First-principles data

At the DFT (r2SCAN) level, As substituting for P in MgZnSi2P4 (I-4) (1 in 16) shows a lattice parameter along the a axis of 5.542 Å, a c-axis lattice parameter of 10.45 Å, an average distance from the impurity site to the 4 nearest atoms of 2.423 Å and a relative change in volume per atom of 0.739 %.

At the DFT (PBEsol) level, Ga3Al2P4As (Cm) shows a lattice parameter along the a axis of 6.722 Å, a lattice parameter b of 3.896 Å, a c-axis lattice parameter of 15.99 Å, a crystal density of 3.699 g/cm3, a mean distance to the closest neighbouring atom of 2.368 Å and an average bond length from As to its 4 closest atoms of 2.417 Å.

At the DFT (PBEsol) level, a slab model of the (100) surface of Y2Zn2Al (~10 Å thick, indexed on the ordered crystal's axes) shows a lattice parameter along the a axis of 4.370 Å, a lattice parameter b of 6.920 Å, a mean distance to the closest neighbouring atom of 2.718 Å and a thickness d from the bottommost to the topmost atom of 8.932 Å.

At the DFT (r2SCAN) level, Bi incorporated on the Ta sublattice in NaBa3TaO6 (R-3c) (1 in every 4 substituted) shows a lattice parameter along the a axis of 10.33 Å, a c-axis lattice parameter of 11.98 Å, an average distance from the impurity site to the 6 nearest atoms of 2.127 Å and a relative change in volume per atom of 1.070 %.

At the DFT (r2SCAN) level, Al incorporated on the Zn sublattice (site 4 of 7) in Zn7S4Se3 (Cm) (1 in every 14 substituted) shows a lattice parameter along the a axis of 17.08 Å, a lattice parameter b of 3.914 Å, a c-axis lattice parameter of 9.606 Å, an average distance from the impurity site to the 4 nearest atoms of 2.379 Å and a relative change in volume per atom of 1.850 %.

At the DFT (r2SCAN) level, S incorporated on the As sublattice in SrAuAs (P6_3/mmc) (1 in every 8 substituted) shows a lattice parameter along the a axis of 4.517 Å, a c-axis lattice parameter of 8.410 Å, an average distance from the impurity site to the 3 nearest atoms of 2.778 Å and a relative change in volume per atom of -0.085 %.

According to DFT (r2SCAN), Zr incorporated on the Ti sublattice in TiNi2ZnAl4 (I4/mmm) (1 in every 4 substituted) has a lattice parameter along the a axis of 3.934 Å, a c-axis lattice parameter of 14.22 Å, an average distance from the impurity site to the 12 nearest atoms of 2.844 Å and a relative change in volume per atom of 1.650 %.

According to DFT (r2SCAN), As substituting for Co in Co2AlSi2 (P-3m1) (16.7% As) has a lattice parameter along the a axis of 3.955 Å, a c-axis lattice parameter of 4.804 Å, an average distance from the impurity site to the 11 nearest atoms of 2.755 Å and a relative change in volume per atom of 8.143 %.

At the DFT (r2SCAN) level, Hf2TiC2 (C2/m) shows a lattice parameter along the a axis of 10.29 Å, a lattice parameter b of 4.619 Å, a c-axis lattice parameter of 6.375 Å, a crystal density of 10.16 g/cm3, a mean distance to the closest neighbouring atom of 2.157 Å and a β (conventional cell) of 112.3 deg.

At the DFT (PBEsol) level, a slab model of the (110) surface of ScPtAgZn (≈9-Å-thick layer) shows a lattice parameter along the a axis of 4.506 Å, a lattice parameter b of 6.372 Å, a mean distance to the closest neighbouring atom of 2.620 Å and a thickness d from the bottommost to the topmost atom of 8.195 Å.

At the DFT (r2SCAN) level, Sc2Zn3In3 (Pmmm) shows a lattice parameter along the a axis of 4.266 Å, a lattice parameter b of 4.273 Å and a c-axis lattice parameter of 8.469 Å.

At the DFT (PBEsol) level, Zn substituting for Al (site 3 of 3) in Al3B3As4Sb2 (P3m1) (16.7% Zn) shows a lattice parameter along the a axis of 3.745 Å, a c-axis lattice parameter of 19.33 Å, an average distance from the impurity site to the 4 nearest atoms of 2.394 Å and a relative change in volume per atom of -0.794 %.

According to DFT (r2SCAN), Au incorporated on the Bi sublattice (6-fold site) in pilsenite (Bi4Te3) (1 in every 16 substituted) has a lattice parameter along the a axis of 4.444 Å, an average distance from the impurity site to the 6 nearest atoms of 3.362 Å and a relative change in volume per atom of -1.405 %.

At the DFT (r2SCAN) level, Bi substituting for Ge in GeSi4C4Sn (Cm) (1 in 5) shows a lattice parameter along the a axis of 5.604 Å, a lattice parameter b of 18.09 Å, a c-axis lattice parameter of 3.109 Å, an average distance from the impurity site to the 4 nearest atoms of 2.740 Å and a relative change in volume per atom of 1.988 %.

At the DFT (r2SCAN) level, ScInAl6N8 (P3m1) shows a lattice parameter along the a axis of 3.200 Å and a c-axis lattice parameter of 20.74 Å.

According to DFT (r2SCAN), Hg incorporated on the Al sublattice (next to 10 Al and 2 Ta) in TaAl7 (Fm-3m) (1 in every 56 substituted) has a lattice parameter along the a axis of 8.014 Å, an average distance from the impurity site to the 12 nearest atoms of 2.886 Å and a relative change in volume per atom of 0.518 %.